Computed values

| crystal | functional | result | experimental value |
|---|---|---|---|
| GaP(110) surface with an overlayer of platinum | Our DFT code (LDA) | electron SBH 1.55 eV; log₁₀ D(E<sub>midgap</sub>) 14.79 per eV and cm²; work of separation W<sub>sep</sub> 5.70 J m⁻² | Pt on GaP: Schottky barrier for electrons = 1.45 eV (300 K, n-type) |
| type-B CoSi<sub>2</sub>/Si interface with 1/3 ML P in plane 2 and a doping concentration of 1.5 × 10²⁰ cm⁻³ | VASP (PBE) | electron SBH 0.0912 eV; Fermi-level depth (in the slab's own bands) 0.00 eV; log₁₀ of the contact resistivity for p-type doping -7.99 Ω cm² | - |
| A-type NiSi<sub>2</sub> contact on silicon doped to 2.5 × 10²⁰ cm⁻³ with 1/3 monolayer of phosphorus in atomic plane 0 | Our DFT code (LDA) | electron SBH 0.123 eV; work of separation W<sub>sep</sub> 2.69 J m⁻²; Fermi-level depth (in the slab's own bands) 0.00 eV; log₁₀ of the contact resistivity for p-type doping -8.66 Ω cm² | - |
| Si(110) covered with 3 atomic planes of BeSe and topped with La | Our DFT code (PBE) | electron SBH 0.463 eV; work of separation W<sub>sep</sub> 1.30 J m⁻²; Fermi-level pinning slope S 0.33 | - |